First-principles data

## OH-terminated a-SiO$_{2}$, 4.1 OH/nm², etch step (*O)2SiF2 + HF(g) + NH3(g) → (*O)SiF3 + *OH + NH3(g) (HF breaking the Si-O back bond, with NH3 as the proton's relay; once the site has reacted with 1 HF), initial bond lengths at one Si site: Si–F 1.57 and 1.57 Å, Si–O 1.61 and 1.61 Å, cell area 1.45 nm²
HSE06-D3(BJ)//r²SCAN+rVV10 results
remark: r2SCAN+rVV10 missed its lab check on barriers; one patch of a glass that a learned potential made; one site of one small amorphous model; the surface is metastable, as it has a lower form
intrinsic activation energy (relative to the adsorbed reactant): 0.72 eV
TS energy relative to separated reactants: -0.83 eV
reverse reaction barrier with an intermediate as the initial state: 0.32 eV

## NH$_{2}$/NH-terminated β-Si$_{3}$N$_{4}$(0001) (6.0 and 6.0 nm⁻², respectively), reaction N-Ta(NtBu)(NEt2)2* + N2H4 → N-Ta(NtBu)(NEt2)(NHNH2)* + HNEt2 (co-reactant's ligand exchange; following N-H* + Ta(NtBu)(NEt2)3 → N-Ta(NtBu)(NEt2)2* + HNEt2; the grafted Ta is bonded to one NH of the surface), computational cell spanning 1.50 nm^2
r²SCAN+rVV10 results
remark: this method missed its lab check on barriers; a higher saddle may lie on the way
E$_{a}$ (from the adsorbed state): 0.96 eV
E$_{TS}$ relative to the separated reactants: 0.36 eV
transition-state energy relative to the adsorbed products: 0.46 eV

## amorphous GeSe2, reaction Se-Se + H2S → Se-SH + H-Se of one molecule with one Se-Se bond, at one 2.34 Å bond picked for a low transition state and for a low product, with the attacked Se bonded to 1 Se and 1 Ge, and the leaving Se to 1 Se and 1 Ge at an angle of 101° to the bond
r²SCAN on r²SCAN+rVV10 geometries results
remark: barely checked against measurements; a learned potential made the glass; other bonds change too; probably about 0.2 eV too low, to judge by coupled cluster on molecules; a higher saddle may lie on the way
barrier to reaction from the molecule's energetically most favourable state beside the bond: 1.19 eV

## β-ZrF$_{4}$ (100) facet, ligand transfer F* + SiCl3(CH3) → Cl* + SiFCl2(CH3), which hands Cl to a top Zr atom (originally bonded to 6 F), in-plane supercell area: 1.54 nm2
RPBE//r²SCAN+rVV10 results
remark: r2SCAN+rVV10 missed its lab check on barriers
intrinsic activation energy (relative to the adsorbed reactant): 0.83 eV
TS energy relative to separated reactants: 1.38 eV
E$_{TS}$ − E$_{products}$(ads): 0.68 eV
effective barrier including desorption, defined as the largest rise from any state to a later state: 1.38 eV

## a-BN (sp²), reaction B-N + H2S → B-SH + H-N of one molecule with one B-N bond, at the bond with the lowest TS energy found
rev-vdW-DF2 on r²SCAN+rVV10 geometries results
remark: barely checked against measurements; the glass is a bond-switching model; probably about 0.2 eV too low, to judge by coupled cluster on molecules
barrier to reaction from the molecule's energetically most favourable state beside the bond: 0.43 eV

## a-GeS$_{2}$, reaction S-S + NH3 → S-NH2 + H-S of one molecule with one S-S bond, typical single bond, r = 2.06 Å, attacked S (1 S, 1 Ge), leaving S (1 S, 1 Ge, 94° to the bond)
rev-vdW-DF2 on r²SCAN+rVV10 geometries results
remark: barely checked against measurements; a learned potential made the glass; other bonds change too; probably about 0.2 eV too low, to judge by coupled cluster on molecules; the highest of 2 saddles; includes the molecule's move from another atom, where it may react more easily
barrier to reaction from the molecule's energetically most favourable state beside the bond: 2.06 eV

## H-covered Si(110) with one adatom bound to each topmost Si, etch step I2(g) → I (on a further Si) + I (on a further Si), with the surface's Si-Si parted, and Si-H formed (the first reaction of I2 near the Si-Si back bond of (*Si)(*SiH)2SiI), lateral cell size: 1.25 nm²
RPBE//r²SCAN+rVV10 results
remark: r2SCAN+rVV10 missed its lab check on barriers; a lower path may exist; another bond may react more easily
energy barrier from the adsorbed reactants to the transition state: 1.69 eV
barrier height relative to the separated reactants: 1.67 eV
reverse barrier: 0.11 eV

## fluorinated w-ZnO(10$\bar{1}$0) (11.9 F/nm²), ligand transfer F* + SiH2Cl2 → Cl* + SiH2FCl, which hands Cl to a top Zn atom (originally bonded to 4 F and 1 O), in-plane supercell area: 1.34 nm2
RPBE//r²SCAN+rVV10 results
remark: r2SCAN+rVV10 missed its lab check on barriers; the surface is metastable, as it has a lower form
intrinsic activation energy (relative to the adsorbed reactant): 0.63 eV
TS energy relative to separated reactants: 1.01 eV
E$_{TS}$ − E$_{products}$(ads): 1.44 eV
effective barrier including desorption, defined as the largest rise from any state to a later state: 1.01 eV

## H-covered Ge(110) with one adatom bound to each topmost Ge, etch step (*Ge)(*GeH)2Ge• + CH3F(g) → (*Ge)(*GeH)2GeF + CH3(g) (the dangling bond taking F from CH3F), lateral cell size: 1.36 nm²
r²SCAN+rVV10 results
remark: this method missed its lab check on barriers; semilocal DFT tends to lower or remove radicals' barriers
energy barrier from the adsorbed reactants to the transition state: 0.98 eV
barrier height relative to the separated reactants: 0.80 eV
transition-state energy relative to the adsorbed products: 1.03 eV
overall reaction barrier, taken as the greatest climb from any state to a later one on the energy profile including desorption: 0.98 eV

## otherwise H-passivated Si(110) surface, reaction SnH3* + H* → SnH2* + H2(g) (elimination from an adsorbed fragment; the group's H leaves with the other site's H) at two bonded surface atoms (Ge-SnH3 and Ge-H), computational cell spanning 1.25 nm^2
HSE06-D3(BJ)//r²SCAN+rVV10 with a CCSD(T) cluster correction results
remark: not checked against measurements
activation energy: 1.83 eV

## BPSG dielectric containing three boron and two phosphorus atoms per 14 silicon atoms (represented by Si$_{28}$B$_{6}$P$_{4}$O$_{75}$), reaction P=O + HCl → P(Cl)-OH of one molecule with one P=O bond, at the bond with the lowest TS energy found
r²SCAN+rVV10 results
remark: barely checked against measurements; the glass is a bond-switching model; probably about 0.2 eV too low, to judge by coupled cluster on molecules; the molecule may have easier ways to react
barrier to reaction from the molecule's energetically most favourable state beside the bond: 0.99 eV

## hydroxylated α-Al2O3(0001), with 15.3 bridging OH per nm², reaction O-H* + SiHCl3 → O-SiHCl2* + HCl (first ligand exchange), 1.37 nm² cell
RPBE//r²SCAN+rVV10 results
remark: r2SCAN+rVV10 missed its lab check on barriers
reaction barrier, largest energy increase from a minimum to a saddle: 0.91 eV